DFT results

With GGA-PBEsol, we obtain for Fe1 Ni1 Pt1 (I4mm) (biaxial ε∥ = +1.6%, (110) plane) a density of states N(E) averaged over approximately EF ± 0.2 eV of 0.787 states/eV per atom, a mean carrier speed at the Fermi energy of 4.115 10⁵ m/s, a spin polarization around the Fermi energy of -45.95 %, a maximum local spin moment of 2.818 Bohr magnetons, a strain-induced change in total energy of 5.058 meV/atom and a mean in-plane normal stress in the tension-positive convention of 3.948 GPa.
With r²SCAN, we obtain for CsKAuP (P21/m) (at 1 GPa) an atomic volume of 30 A^3/atom.
Calculations on Al1 Pd4 Zn3 (I4/mmm) with r²SCAN yield an E_form of -0.7 eV/atom.
Calculations on Ca1 Mg1 O2 (P3121) with r2SCAN+D3(BJ)-ATM yield a computed direct band gap of 4.290 eV.